TaNb2CN2 (Immm, No. 71) (+1.5% biaxial strain parallel to (001)) was studied in DFT (PBEsol), where its volume per atom equals 10.9 A^3/atom.
RbLaAl2As2 (rubidium lanthanum aluminum arsenide) (Pm, No. 6) was studied in PBE+D4, where its volume per atom equals 32.6 A^3/atom.
Within DFT (PBE), InGa3P3Sb (Pmm2) (+2.4% uniaxial strain along [100]) is found to have a volume per atom of 24.5 A^3/atom.
Within DFT (PBEsol), Ti3Mo3Si5 (titanium molybdenum silicide) (Cm, No. 8) is found to have a volume per atom of 16.8 A^3/atom.
LuYO3 (lutetium yttrium oxide) (P3m1, No. 156) was studied in DFT (PBE), where its volume per atom equals 13.2 A^3/atom.
CuPt-ordered Ga2PAs (R3m) (at 1 GPa) was studied in DFT (LDA), where its volume per atom equals 20.9 A^3/atom.
Zr2SiGe (Immm) was studied in DFT (PBE), where its volume per atom equals 18.9 A^3/atom.
CdSn2As2 (cadmium tin arsenide) (R-3m, No. 166) was studied in PET-MAD-S 1.6 (machine-learned potential), where its volume per atom equals 24.8 A^3/atom.
Within rigid-ion Morse (force field), TiGeO4 (Cmmm, No. 65) is found to have a volume per atom of 9.9 A^3/atom.
RuFeNiAl (F-43m) (+1.6% uniaxial strain along [111]) was studied in DFT (PBE), where its volume per atom equals 12.8 A^3/atom.
KLiBi2O6 (R32) was studied in MACE-MPA-0 (machine-learned potential), where its volume per atom equals 14.2 A^3/atom.
intermetallic NbTaAl6 (C2/m, No. 12) (-2% biaxial strain parallel to (001)) was studied in DFT (PBE), where its volume per atom equals 15.5 A^3/atom.